CoAl2O4 (space group Fd-3m), (100) surface by r2SCAN => ionization potential (IP) 4.58 eV
Ba<sub>4</sub>NbBi<sub>4</sub> intermetallic (space group P4<sub>2</sub>/nmc), (110) face by r2SCAN+rVV10 => ionization potential (IP) 2.67 eV
Ca<sub>2</sub>AuO<sub>2</sub>Cl (0001) (space group R-3m) by r2SCAN => ionization potential (IP) 6.69 eV
Y2MoN4 (space group Pnma), (010) surface by r2SCAN => ionization potential (IP) 3.45 eV
Sb(SeO<sub>3</sub>)F<sub>3</sub> (0001) (space group R-3m) by r2SCAN+rVV10 => ionization potential (IP) 9.11 eV
LaTa<sub>3</sub>O<sub>9</sub> (lanthanum tantalum oxide) (space group P2<sub>1</sub>/m), (10-2) face by r2SCAN => ionization potential (IP) 6.77 eV
NaNi2ScO6 (space group C2/m), (001) surface, no spin by r2SCAN+U+rVV10 => ionization potential (IP) 4.92 eV
GaAlN<sub>2</sub> (gallium aluminum nitride) (space group Pna2<sub>1</sub>), (120) face by r2SCAN+rVV10 => ionization potential (IP) 5.87 eV
Mg<sub>2</sub>GeTe<sub>4</sub> (100) (space group Pnma) by r2SCAN+rVV10 => ionization potential (IP) 5.70 eV
Rb<sub>2</sub>Cu<sub>3</sub>O<sub>4</sub> (rubidium copper oxide) (space group C2/m), (100) face by r2SCAN+U+rVV10 => ionization potential (IP) 1.36 eV
lutetium scandium oxide (11-20) (space group P6<sub>3</sub>cm) by r2SCAN => ionization potential (IP) 5.81 eV
MgHg<sub>3</sub>Se<sub>4</sub> (magnesium mercury selenide) (space group P-43m), (100) face by r2SCAN => ionization potential (IP) 5.78 eV